Simulation summary

[r2SCAN] CaMg2Cu2 (I4/mmm), (100) surface, 4.2 Å film (remark: doubtful): N(E) within ~0.2 eV of EF = 0.405 states/eV per atom
[HSE06] hexagonal Ni3Sc2Si (P63/mmc): N(E) within ~0.4 eV of EF = 0.341 states/eV per atom
[HSE06] hexagonal Ag3Pt2Hf3 (P-62m): stiffness matrix element C33 = 195.3 GPa, stiffness matrix element C44 = 51.26 GPa, Γ-point frequency of the computational cell's topmost phonon branch = 163.5 cm⁻¹, VRH Poisson's ratio = 0.354, polycrystalline longitudinal sound velocity = 3.760 km/s, speed of sound (shear waves, polycrystal) = 1.787 km/s
[r2SCAN] tetragonal TaSrNO2 (I4cm): stiffness matrix element C33 = 175.1 GPa, stiffness matrix element C44 = 111.2 GPa, VRH Poisson's ratio = 0.214, polycrystalline longitudinal sound velocity = 5.962 km/s, speed of sound (shear waves, polycrystal) = 3.597 km/s, ΘD (elastic) = 500.5 K
[r2SCAN] rhombohedral ordered Hf0.25Ti1.75CN (R3m): lattice parameter a = 3.060 Å, lattice constant c = 59.81 Å
[PBEsol] orthorhombic Ag3W5(100) slab (Immm), 6.7 Å film: calculated band gap = 0.00 eV
[HSE06] AgBi2Se3Cl (P21/m), (010) surface, 4.1 Å film: E_vac − E_VBM = 5.92 eV
[HSE06] triclinic Sn3Si4C3 (P1), point defect B_C (site 3 of 3), 1 in 9 (remark: doubtful: it includes the strain energy of another functional's geometry): substitution energy E_sub = -0.93 eV
[PBEsol] trigonal MnSrCs2Br6 (P-3m1): mean atomic volume = 36.7 Å^3/atom
[HSE06+D3(BJ)] monoclinic VMo3S6Se2 (Cm), point defect Vac_Mo (q = 0) (next to 2 S and 4 Se), 24-atom cell, from the pure elements (remark: doubtful: it includes the strain energy of another functional's geometry): defect formation enthalpy ΔHf = 6.26 eV
[LDA] ZrF4, neutral Zr vacancy in a sheet, 40-atom cell, Zr-rich (remark: doubtful: it includes the strain energy of another functional's geometry): defect formation enthalpy ΔHf = 23.17 eV
[HSE06] triclinic GaAl4N3As2 (P1): calculated band gap = 1.87 eV